{"compound": "LaCuO3", "space_group": "R-3c", "method": "BEEF-vdW", "reflectivity R(λ = 589 nm) [%]": 44.03, "real refractive index (589 nm)": 1.313, "imaginary part of the refractive index at 589 nm": 2.009, "real refractive index (193 nm)": 2.352, "imaginary part of the refractive index at 193 nm": 0.404}
{"compound": "tetragonal BaPtAuAsSb", "space_group": "P4/nmm, no. 129", "method": "PBEsol", "reflectivity R(λ = 589 nm) [%]": 45.04, "real refractive index (589 nm)": 2.801, "imaginary part of the refractive index at 589 nm": 2.437, "real refractive index (193 nm)": 1.594, "imaginary part of the refractive index at 193 nm": 1.980}